Computed values

compound	symmetry	case	theory	⟨d(N–Al)⟩ over 4 Al neighbors of the defect N [Å]
α-Al2O3	R-3c	N on O's site next to a vacancy of O, charge 0, C1 symmetry	PBEsol at r²SCAN's lattice	1.865